r2SCAN+rVV10 predicts that Mg2In2Te5 (P-3m1) (at 300 K) has a lattice thermal conductivity along the a axis of 2.2 W m⁻¹ K⁻¹, a κL,b of 2.2 W m⁻¹ K⁻¹ and a c-axis phonon thermal conductivity kph of 0.63 W m⁻¹ K⁻¹.
r²SCAN predicts that AgSbO3 (C2/m) (at 300 K) has a lattice thermal conductivity along the a axis of 3.8 W m⁻¹ K⁻¹, a κL,b of 2.7 W m⁻¹ K⁻¹ and a c-axis phonon thermal conductivity kph of 1.9 W m⁻¹ K⁻¹.
r²SCAN gives BaZn2Si2O7 (Cmcm) (at 600 K) a lattice thermal conductivity along the a axis of 1.9 W m⁻¹ K⁻¹, a κL,b of 1.1 W m⁻¹ K⁻¹ and a c-axis phonon thermal conductivity kph of 1.6 W m⁻¹ K⁻¹.
r²SCAN predicts that Sr3Al2WO9 (P-3m1) (at 600 K) has a lattice heat conductivity of 4.5 W m⁻¹ K⁻¹, a lattice thermal conductivity κl in the absence of isotopic disorder of 4.5 W m⁻¹ K⁻¹, a lattice contribution to the thermal conductivity with 100 nm grains of 3.9 W m⁻¹ K⁻¹, a lattice thermal diffusivity of 1.3 mm²/s, a constant-volume heat capacity of 3.37 MJ/(m³ K) and a heat-capacity-weighted anharmonic linewidth-to-frequency ratio in percent of 4.2.
r²SCAN predicts that RbLaO2 (R-3m) (at 300 K) has a lattice thermal conductivity along the a axis of 5.5 W m⁻¹ K⁻¹, a κL,b of 5.5 W m⁻¹ K⁻¹ and a c-axis phonon thermal conductivity kph of 2.4 W m⁻¹ K⁻¹.
r2SCAN+rVV10 predicts that WMoTe3Se (P3m1) (at 600 K) has a lattice thermal conductivity along the a axis of 15 W m⁻¹ K⁻¹, a κL,b of 15 W m⁻¹ K⁻¹ and a c-axis phonon thermal conductivity kph of 0.54 W m⁻¹ K⁻¹.
r2SCAN+U gives FeScIn2O6 (R3) (at 300 K) a lattice thermal conductivity along the a axis of 12 W m⁻¹ K⁻¹, a κL,b of 12 W m⁻¹ K⁻¹ and a c-axis phonon thermal conductivity kph of 11 W m⁻¹ K⁻¹.
r²SCAN gives SrLaON (R3m) (at 300 K) a lattice heat conductivity of 5.7 W m⁻¹ K⁻¹, a lattice thermal conductivity κl in the absence of isotopic disorder of 5.7 W m⁻¹ K⁻¹, a lattice contribution to the thermal conductivity with 100 nm grains of 4.2 W m⁻¹ K⁻¹, a lattice thermal diffusivity of 2.8 mm²/s, a constant-volume heat capacity of 2.05 MJ/(m³ K) and a heat-capacity-weighted anharmonic linewidth-to-frequency ratio in percent of 3.3.
r2SCAN+U+rVV10 gives CoMn2O6 (C2/m) (at 600 K) a lattice thermal conductivity along the a axis of 31 W m⁻¹ K⁻¹, a κL,b of 72 W m⁻¹ K⁻¹ and a c-axis phonon thermal conductivity kph of 24 W m⁻¹ K⁻¹.
r2SCAN+U gives In2CrVO6 (R3) (at 600 K) a lattice heat conductivity of 4.9 W m⁻¹ K⁻¹, a lattice thermal conductivity κl in the absence of isotopic disorder of 4.9 W m⁻¹ K⁻¹, a lattice contribution to the thermal conductivity with 100 nm grains of 3.6 W m⁻¹ K⁻¹, a lattice thermal diffusivity of 1.4 mm²/s, a constant-volume heat capacity of 3.45 MJ/(m³ K) and a heat-capacity-weighted anharmonic linewidth-to-frequency ratio in percent of 3.8.
r²SCAN gives RbNdP4O12 (C2/c) (at 300 K) a lattice heat conductivity of 1.3 W m⁻¹ K⁻¹, a lattice thermal conductivity κl in the absence of isotopic disorder of 1.3 W m⁻¹ K⁻¹, a lattice contribution to the thermal conductivity with 100 nm grains of 1.1 W m⁻¹ K⁻¹, a lattice thermal diffusivity of 0.67 mm²/s, a constant-volume heat capacity of 1.92 MJ/(m³ K) and a heat-capacity-weighted anharmonic linewidth-to-frequency ratio in percent of 3.0.
r²SCAN gives InGaO3 (R-3) (at 300 K) a lattice thermal conductivity along the a axis of 11 W m⁻¹ K⁻¹, a κL,b of 11 W m⁻¹ K⁻¹ and a c-axis phonon thermal conductivity kph of 12 W m⁻¹ K⁻¹.
r2SCAN+U gives Fe3B7O14 (Cc) (at 300 K) a lattice thermal conductivity along the a axis of 12 W m⁻¹ K⁻¹, a κL,b of 12 W m⁻¹ K⁻¹ and a c-axis phonon thermal conductivity kph of 12 W m⁻¹ K⁻¹.
r2SCAN+U gives NaCrF4 (P21/c) (at 300 K) a lattice heat conductivity of 2.1 W m⁻¹ K⁻¹, a lattice thermal conductivity κl in the absence of isotopic disorder of 2.1 W m⁻¹ K⁻¹, a lattice contribution to the thermal conductivity with 100 nm grains of 1.9 W m⁻¹ K⁻¹, a lattice thermal diffusivity of 0.75 mm²/s, a constant-volume heat capacity of 2.76 MJ/(m³ K) and a heat-capacity-weighted anharmonic linewidth-to-frequency ratio in percent of 4.2.
r2SCAN+U predicts that Fe2(SeO3)3 (P63/m) (at 600 K) has a lattice heat conductivity of 1.6 W m⁻¹ K⁻¹, a lattice thermal conductivity κl in the absence of isotopic disorder of 1.6 W m⁻¹ K⁻¹, a lattice contribution to the thermal conductivity with 100 nm grains of 1.4 W m⁻¹ K⁻¹, a lattice thermal diffusivity of 0.62 mm²/s, a constant-volume heat capacity of 2.65 MJ/(m³ K) and a heat-capacity-weighted anharmonic linewidth-to-frequency ratio in percent of 6.9.
r2SCAN+U gives α-NiMoO4 (at 300 K) a lattice heat conductivity of 5.0 W m⁻¹ K⁻¹, a lattice thermal conductivity κl in the absence of isotopic disorder of 5.1 W m⁻¹ K⁻¹, a lattice contribution to the thermal conductivity with 100 nm grains of 3.4 W m⁻¹ K⁻¹, a lattice thermal diffusivity of 2.0 mm²/s, a constant-volume heat capacity of 2.50 MJ/(m³ K) and a heat-capacity-weighted anharmonic linewidth-to-frequency ratio in percent of 2.1.
r²SCAN gives Zn3TeS2 (Cc) (at 300 K) a lattice heat conductivity of 14 W m⁻¹ K⁻¹, a lattice thermal conductivity κl in the absence of isotopic disorder of 14 W m⁻¹ K⁻¹, a lattice contribution to the thermal conductivity with 100 nm grains of 4.9 W m⁻¹ K⁻¹, a lattice thermal diffusivity of 7.9 mm²/s, a constant-volume heat capacity of 1.72 MJ/(m³ K) and a heat-capacity-weighted anharmonic linewidth-to-frequency ratio in percent of 1.7.
r²SCAN predicts that Y2TeO6 (P21/c) (at 600 K) has a lattice thermal conductivity along the a axis of 2.7 W m⁻¹ K⁻¹, a κL,b of 2.5 W m⁻¹ K⁻¹ and a c-axis phonon thermal conductivity kph of 1.5 W m⁻¹ K⁻¹.
r2SCAN+rVV10 predicts that Sr3As4 (Fdd2) (at 300 K) has a lattice thermal conductivity along the a axis of 2.0 W m⁻¹ K⁻¹, a κL,b of 1.7 W m⁻¹ K⁻¹ and a c-axis phonon thermal conductivity kph of 1.9 W m⁻¹ K⁻¹.
r2SCAN+rVV10 predicts that CaAs (P-62m) (at 300 K) has a lattice thermal conductivity along the a axis of 5.7 W m⁻¹ K⁻¹, a κL,b of 5.7 W m⁻¹ K⁻¹ and a c-axis phonon thermal conductivity kph of 5.4 W m⁻¹ K⁻¹.
r2SCAN+U predicts that Ba2MnO3 (C2/c) (at 300 K) has a lattice heat conductivity of 1.9 W m⁻¹ K⁻¹, a lattice thermal conductivity κl in the absence of isotopic disorder of 1.9 W m⁻¹ K⁻¹, a lattice contribution to the thermal conductivity with 100 nm grains of 1.5 W m⁻¹ K⁻¹, a lattice thermal diffusivity of 0.93 mm²/s, a constant-volume heat capacity of 2.07 MJ/(m³ K) and a heat-capacity-weighted anharmonic linewidth-to-frequency ratio in percent of 3.9.
r²SCAN gives CdGeO3 ilmenite (at 600 K) a lattice thermal conductivity along the a axis of 4.7 W m⁻¹ K⁻¹, a κL,b of 4.7 W m⁻¹ K⁻¹ and a c-axis phonon thermal conductivity kph of 3.5 W m⁻¹ K⁻¹.
r²SCAN predicts that IrAsSe (Pca21) (at 600 K) has a lattice heat conductivity of 11 W m⁻¹ K⁻¹, a lattice thermal conductivity κl in the absence of isotopic disorder of 11 W m⁻¹ K⁻¹, a lattice contribution to the thermal conductivity with 100 nm grains of 6.8 W m⁻¹ K⁻¹, a lattice thermal diffusivity of 4.9 mm²/s, a constant-volume heat capacity of 2.28 MJ/(m³ K) and a heat-capacity-weighted anharmonic linewidth-to-frequency ratio in percent of 0.47.
r²SCAN gives SmZnPO (R-3m) (at 600 K) a lattice thermal conductivity along the a axis of 5.1 W m⁻¹ K⁻¹, a κL,b of 5.1 W m⁻¹ K⁻¹ and a c-axis phonon thermal conductivity kph of 2.8 W m⁻¹ K⁻¹.
r²SCAN gives PbMgF6 (R-3) (at 300 K) a lattice heat conductivity of 4.9 W m⁻¹ K⁻¹, a lattice thermal conductivity κl in the absence of isotopic disorder of 4.9 W m⁻¹ K⁻¹, a lattice contribution to the thermal conductivity with 100 nm grains of 3.7 W m⁻¹ K⁻¹, a lattice thermal diffusivity of 1.9 mm²/s, a constant-volume heat capacity of 2.54 MJ/(m³ K) and a heat-capacity-weighted anharmonic linewidth-to-frequency ratio in percent of 3.2.
r2SCAN+rVV10 predicts that Ba2SeS (R-3m) (at 300 K) has a lattice thermal conductivity along the a axis of 5.2 W m⁻¹ K⁻¹, a κL,b of 5.2 W m⁻¹ K⁻¹ and a c-axis phonon thermal conductivity kph of 5.6 W m⁻¹ K⁻¹.
r2SCAN+rVV10 predicts that CsKNaSb (P-3m1) (at 300 K) has a lattice thermal conductivity along the a axis of 0.82 W m⁻¹ K⁻¹, a κL,b of 0.82 W m⁻¹ K⁻¹ and a c-axis phonon thermal conductivity kph of 0.55 W m⁻¹ K⁻¹.
r²SCAN gives pseudocubic Si3P4 (P-43m) (at 300 K) a lattice heat conductivity of 39 W m⁻¹ K⁻¹, a lattice thermal conductivity κl in the absence of isotopic disorder of 40 W m⁻¹ K⁻¹, a lattice contribution to the thermal conductivity with 100 nm grains of 18 W m⁻¹ K⁻¹, a lattice thermal diffusivity of 22 mm²/s, a constant-volume heat capacity of 1.80 MJ/(m³ K) and a heat-capacity-weighted anharmonic linewidth-to-frequency ratio in percent of 0.35.
r²SCAN gives BaSr2Si3O9 (P-1) (at 600 K) a lattice heat conductivity of 1.0 W m⁻¹ K⁻¹, a lattice thermal conductivity κl in the absence of isotopic disorder of 1.0 W m⁻¹ K⁻¹, a lattice contribution to the thermal conductivity with 100 nm grains of 0.95 W m⁻¹ K⁻¹, a lattice thermal diffusivity of 0.41 mm²/s, a constant-volume heat capacity of 2.54 MJ/(m³ K) and a heat-capacity-weighted anharmonic linewidth-to-frequency ratio in percent of 5.1.
r²SCAN predicts that Ta2Co2AlSb (I-42d) (at 300 K) has a lattice heat conductivity of 17 W m⁻¹ K⁻¹, a lattice thermal conductivity κl in the absence of isotopic disorder of 17 W m⁻¹ K⁻¹, a lattice contribution to the thermal conductivity with 100 nm grains of 8.5 W m⁻¹ K⁻¹, a lattice thermal diffusivity of 7.5 mm²/s, a constant-volume heat capacity of 2.29 MJ/(m³ K) and a heat-capacity-weighted anharmonic linewidth-to-frequency ratio in percent of 0.53.
r²SCAN predicts that MnPt (P4/mmm) (at 600 K) (remark: metallic, and in good metals electrons carry most of the heat; by PBEsol, their part is 67 W/(m K) at 300 K; the lattice part leaves out scattering by electrons, so may be too high) has a lattice thermal conductivity along the a axis of 5.2 W m⁻¹ K⁻¹, a κL,b of 5.2 W m⁻¹ K⁻¹ and a c-axis phonon thermal conductivity kph of 4.9 W m⁻¹ K⁻¹.
r²SCAN predicts that CdZnGe2P4 (I-4) (at 300 K) has a lattice heat conductivity of 19 W m⁻¹ K⁻¹, a lattice thermal conductivity κl in the absence of isotopic disorder of 20 W m⁻¹ K⁻¹, a lattice contribution to the thermal conductivity with 100 nm grains of 6.1 W m⁻¹ K⁻¹, a lattice thermal diffusivity of 11 mm²/s, a constant-volume heat capacity of 1.73 MJ/(m³ K) and a heat-capacity-weighted anharmonic linewidth-to-frequency ratio in percent of 0.66.